crystal, space group, case, method, remark, result
NbPdSi, P-62m, "(10-10) surface, 3.7 Å film", HSE, -, density of states within about 0.2 eV of the Fermi level 0.421 states/eV per atom
Ta2RuFe3, "P63/mmc, hexagonal", "(10-10) surface, 12.4 Å film", GGA-PBEsol, doubtful, density of states within about 0.2 eV of the Fermi level 1.189 states/eV per atom; spin polarisation near the Fermi level -16.20 %; largest spin moment on one atom 2.222 μB
Pd2AuBi4, "R-3m, rhombohedral", "(10-11) surface, 3.9 Å film", r²SCAN, -, density of states within about 0.2 eV of the Fermi level 0.159 states/eV per atom
TiNbCN, C2/m, "(001) surface, 15.5 Å film", GGA-PBEsol, -, density of states within about 0.2 eV of the Fermi level 0.403 states/eV per atom
Sr2CaIr, Pnma, "(010) surface, 9.7 Å film", GGA-PBEsol, -, density of states within about 0.2 eV of the Fermi level 0.383 states/eV per atom
NbW2Mo4, "I4mm, tetragonal", -, GGA-PBEsol, -, density of states within about 0.2 eV of the Fermi level 0.426 states/eV per atom
ordered Hf0.25Zr0.5Ti0.25N, "C2/m, monoclinic", "(010) surface, 7.9 Å film", AM05, -, density of states within about 0.2 eV of the Fermi level 0.461 states/eV per atom
LaRu2Sb2, -, "(101)-oriented slab, about 8 Å thick (on the ordered crystal's own axes), with Bi for the outermost Sb", GGA-PBEsol, -, density of states within about 0.2 eV of the Fermi level 0.742 states/eV per atom
ZrNi2Sn, "P63/mmc, hexagonal", "(10-10) surface, 11.0 Å film", r²SCAN, -, density of states within about 0.2 eV of the Fermi level 0.746 states/eV per atom
CdSn2As2, "R-3m, rhombohedral", -, GGA-PBEsol, -, density of states within about 0.2 eV of the Fermi level 0.281 states/eV per atom
PtNiCu3, "Imm2, orthorhombic", -, DFT-LDA, -, density of states within about 0.2 eV of the Fermi level 0.684 states/eV per atom
Sc2Se, "Pnma, orthorhombic", "(100) surface, 14.4 Å film", r2SCAN+D3(BJ)-ATM, -, density of states within about 0.2 eV of the Fermi level 0.973 states/eV per atom
Cu6Zn, R-3, "(10-11) surface, 12.7 Å film", WC, -, density of states within about 0.2 eV of the Fermi level 0.311 states/eV per atom
CsCl-type LiTl, -, "(110) surface, 7.2 Å film", HSE, -, density of states within about 0.2 eV of the Fermi level 0.393 states/eV per atom
Ti3MoRh, "Cmcm, orthorhombic", "(001) surface, 6.6 Å film", GGA-PBEsol, -, density of states within about 0.2 eV of the Fermi level 0.892 states/eV per atom
CaY3, -, "(0001)-oriented slab, about 11 Å thick ({0001} on the underlying hexagonal axes), with La for the outermost Ca", SG4, -, density of states within about 0.2 eV of the Fermi level 1.984 states/eV per atom
Ba4PtAg2, "C2/m, monoclinic", "(110) surface, 13.5 Å film", SG4, -, density of states within about 0.2 eV of the Fermi level 0.650 states/eV per atom
Sc3NiAl3Si2, "P-62m, hexagonal", "(10-10) surface, 22.7 Å film", r²SCAN, -, density of states within about 0.2 eV of the Fermi level 0.388 states/eV per atom
Au3In2Bi2, "C2/m, monoclinic", -, r²SCAN, -, density of states within about 0.2 eV of the Fermi level 0.380 states/eV per atom
HfSbSe4, C2/m, "sheet, 2 layers", r²SCAN, -, density of states within about 0.2 eV of the Fermi level 0.321 states/eV per atom
SrIr2CuGa4, "R-3m, rhombohedral", -, HSE, -, density of states within about 0.2 eV of the Fermi level 0.391 states/eV per atom
monoclinic RhBi2, -, "(010) surface, 3.4 Å film", HSE, -, density of states within about 0.2 eV of the Fermi level 0.631 states/eV per atom
Ir3Rh2, "I4/mmm, tetragonal", "(110) surface, 3.8 Å film", r²SCAN, -, density of states within about 0.2 eV of the Fermi level 1.829 states/eV per atom
PtIn2, I4/mcm, "(101) surface, 6.4 Å film", HSE, -, density of states within about 0.2 eV of the Fermi level 0.411 states/eV per atom
LaIrSn3, "I4mm, tetragonal", "(100) surface, 11.9 Å film", HSE, -, density of states within about 0.2 eV of the Fermi level 0.303 states/eV per atom
SrMg2PtIn, "I4mm, tetragonal", "(100) surface, 13.1 Å film", SOGGA, -, density of states within about 0.2 eV of the Fermi level 0.559 states/eV per atom
Bi2CuO4, I4/mmm, -, HISS, -, density of states within about 0.2 eV of the Fermi level 0.081 states/eV per atom
ordered Hf0.5Zr0.5NbN2, "P3m1, trigonal", "(11-20) surface, 7.6 Å film", HSEsol, -, density of states within about 0.2 eV of the Fermi level 0.336 states/eV per atom
Sr3Al2Si2, Immm, "(010) surface, 4.8 Å film", HSEsol, -, density of states within about 0.2 eV of the Fermi level 0.818 states/eV per atom
Au2Zn3, "Fdd2, orthorhombic", "(100) surface, 4.6 Å film", AM05, -, density of states within about 0.2 eV of the Fermi level 0.363 states/eV per atom
ZrTaSn2Se8, "P2/m, monoclinic", "2D form, 2 layers", rVV10, "doubtful: the cells may differ in a second way, such as a distortion that only some of them made, so their differences needn't come from the stated change", density of states within about 0.2 eV of the Fermi level 0.181 states/eV per atom
La6InSn2, "P-62m, hexagonal", -, SG4, -, density of states within about 0.2 eV of the Fermi level 1.462 states/eV per atom